{"formula": "ordered BaTe0.5Se0.5", "sg": "P4/mmm, #123", "case": "(1+1) SL", "xc": "GGA-PBEsol", "atomic volume [Å³/atom]": 39.0}
{"formula": "Cu2NiCoTi4", "sg": "P2_1/m, #11", "case": "(2+2) SL", "xc": "PET-OMat-S (machine-learned potential)", "bulk modulus B0 [GPa]": 137}
{"formula": "SnSe2 (stannic selenide)", "case": "freestanding sheet", "xc": "HSE06@PBE", "calculated lowest direct bandgap [eV]": 1.755}
{"formula": "SnHfGeSiO8", "sg": "I-4, #82", "case": "(1+1) SL", "xc": "RPBE", "electron effective mass [m₀]": 0.38}
{"formula": "InMgH3", "sg": "Pm-3m, #221", "xc": "MACE-MPA-0 (machine-learned potential)", "atomic volume [Å³/atom]": 12.4}
{"formula": "Zn3Mg3S2Se4", "sg": "Pmn2_1, #31", "case": "(2+2) SL", "xc": "PET-OMat-S (machine-learned potential)", "bulk modulus B0 [GPa]": 53}
{"formula": "CoBr2 (cobaltous bromide)", "case": "freestanding sheet, bilayer, parallel stacking, Br above subsurface Br", "xc": "HSEsol", "largest local magnetic moment (spin contribution) [μB]": 2.634}
{"formula": "In2NSb", "sg": "P-4m2, #115", "xc": "MACE-MPA-0 (machine-learned potential)", "remark": "doubtful: it relaxed to a cell whose proportions differ from the given one's by over 8%", "atomic volume [Å³/atom]": 24.2}
{"formula": "NbMoSe4", "sg": "P-6m2", "xc": "GFN1-xTB (tight binding)", "atomic volume [Å³/atom]": 18.8}
{"formula": "ordered Ga0.75Al0.25P0.5Sb0.5", "sg": "Cm, #8", "xc": "r²SCAN", "lattice parameter a [Å]": 15.18, "cell parameter along the b axis [Å]": 4.091, "lattice parameter c [Å]": 7.080, "volumetric mass density [g cm⁻³]": 4.608, "average nearest-neighbor distance ⟨dNN⟩ [Å]": 2.449, "∠(a, c) of the conventional cell [deg]": 117.4}
{"formula": "GaScCu2O4", "sg": "P-6m2, #187", "case": "(2+2) SL", "xc": "HSE", "calculated band gap Eg [eV]": 2.44}
{"formula": "Ta2WNbS3Te3Se2", "sg": "P3m1, #156", "case": "(2+2) SL", "xc": "PBE+rVV10L", "average DOS within approximately ±0.4 eV of the Fermi level [states/eV per atom]": 0.634}